DFT results

compound; symmetry; functional; volume per atom [Å³ per atom]
Ti3Sn intermetallic; Pm-3m; PBEsol; 17.5